a single Ta adatom on graphene under 3% of biaxial tension
functional: r²SCAN+rVV10
shortest interatomic distance to C at the top of the lowest hopping barrier: 2.26 Å
elevation above the unadsorbed surface's outermost atom at the activated state of the easiest hop: 2.09 Å
Bader partial charge at the lowest-barrier hop's transition state: 0.70 e
adatom spin moment magnitude (Hirshfeld) at the lowest-barrier hopping saddle point: 3.50 μ_B